Calculated properties

1. adsorbed CH3F on Mo(321): detailed balance with unit sticking on r2SCAN+rVV10//rev-vdW-DF2 (remark: the same calculation in rev-vdW-DF2 missed its lab check on binding energies) log10 k_des (s⁻¹) at 200 °C 8.6, log10 k_des (s⁻¹) at 300 °C 9.5, log10 k_des (s⁻¹) at 400 °C 10.2